Calculations on a neutral Cu vacancy (V_Cu) in La2AgCuSb4 (P-4m2) (supercell size: 32 atoms) with DFT (PBE) yield a density of states within about 0.4 eV of the Fermi level of 0.348 states/eV per atom.
Calculations on Cd on the Zn site (Cd_Zn) in B2 MnZn (Pm-3m) (substituted fraction x = 1/16) with r2SCAN+rVV10 yield a density of states within about 0.4 eV of the Fermi level of 0.393 states/eV per atom, a net spin moment of the cell of 0.000 μB and a largest spin moment on one atom of 3.808 μB.
Calculations on a neutral Be vacancy (V_Be) in BeGeCTe (I212121) ((010) biaxial strain ε = +3% (indexed on the ordered crystal's axes), 32 atoms per cell) with DFT (PBEsol) (remark: doubtful: the average over energy may be far from the value at the Fermi level itself, and can even change the other way) yield a density of states within about 0.4 eV of the Fermi level of 0.240 states/eV per atom.
With r2SCAN+D3(BJ)-ATM, we obtain for SnPtSSe3 (P3m1) a density of states within about 0.4 eV of the Fermi level of 0.134 states/eV per atom.
Calculations on a neutral S vacancy (V_S) (next to 6 Lu) in Lu3ScS4 (Pm-3m) (supercell size: 32 atoms) with DFT (PBE) yield a density of states within about 0.4 eV of the Fermi level of 0.509 states/eV per atom.
Calculations on Ti3CN2 (P-3m1) with AM05 yield a density of states within about 0.4 eV of the Fermi level of 0.370 states/eV per atom.
Calculations on a neutral Ge self-interstitial (Ge_i) in Hf2Ge (I4/mcm) (supercell size: 24 atoms) with DFT (PBEsol) yield a density of states within about 0.4 eV of the Fermi level of 0.473 states/eV per atom.
With DFT (r2SCAN), we obtain for a neutral W vacancy (V_W) (8-fold site) in W2As3 (C2/m) (supercell size: 30 atoms) a density of states within about 0.4 eV of the Fermi level of 0.385 states/eV per atom.
With WC, we obtain for P on the Se site (P_Se) in a sheet of NbSSe (doped with 25% phosphorus) a density of states within about 0.4 eV of the Fermi level of 0.750 states/eV per atom.
Calculations on a neutral Pb vacancy (V_Pb) in ordered Sn0.5Ge1.5Pb (I-4m2) (supercell size: 30 atoms) with DFT (PBEsol) (remark: doubtful) yield a density of states within about 0.4 eV of the Fermi level of 0.340 states/eV per atom.
Calculations on La2TiMoN4 (P-6m2) with DFT (r2SCAN) yield a density of states within about 0.4 eV of the Fermi level of 0.251 states/eV per atom.
With DFT (PBEsol), we obtain for Co on the Ni site (Co_Ni) in Li4NiHg2Sn (R3m) (substituted fraction x = 1/4) a density of states within about 0.4 eV of the Fermi level of 0.395 states/eV per atom, a spin polarisation near the Fermi level of -8.17 %, a net spin moment of the cell of 0.734 μB and a largest spin moment on one atom of 0.718 μB.
Calculations on a neutral Hg vacancy (V_Hg) in ordered Mg0.625Hg0.375 (P63/mcm) (supercell size: 32 atoms) with DFT (r2SCAN) yield a density of states within about 0.4 eV of the Fermi level of 0.300 states/eV per atom.
With SCAN, we obtain for Nb2CN (P4/mmm) a density of states within about 0.4 eV of the Fermi level of 0.431 states/eV per atom.
With DFT (PBE), we obtain for As on the Si site (As_Si) (next to 2 Si and 8 Ta) in Ta3WSi2 (C2) (doped with 25% arsenic) (remark: doubtful: the average over energy may be far from the value at the Fermi level itself, and can even change the other way) a density of states within about 0.4 eV of the Fermi level of 0.646 states/eV per atom.
Calculations on Te on the Bi site (Te_Bi) in InGa2As2Bi (P3m1) (substituted fraction x = 1/4) with DFT (PBEsol) yield a density of states within about 0.4 eV of the Fermi level of 0.186 states/eV per atom.